First-principles data

| Compound | Case | Theory | Remark | Result |
|---|---|---|---|---|
| SiO$_{2}$ on a Si(001) substrate | Si dangling bond (backed by three Si, a centre of the Pb family) near the interface, 0.9 Å into the Si from interface 1, total charge 0, reaction: Si-H + HF → Si-F + H2 | HSE | one path at one site in one model; not checked against measurements | activation energy of the forward reaction 1.50 eV; reverse barrier 2.24 eV; ΔE$_{rxn}$ -0.74 eV |
| silicon dangling bond back-bonded to three carbon atoms near the interface of SiO$_{2}$ with the (11$\bar{2}$0) face of 4H-SiC | 0.8 Å into the 4H-SiC from interface 1, total charge 0, reaction: Si-H + H′2 → Si-H′ + HH′ | RPBE | one path at one site in one model; an end point may not be fully relaxed; the same calculation in HSE06 missed its lab check | activation energy of the forward reaction 2.59 eV |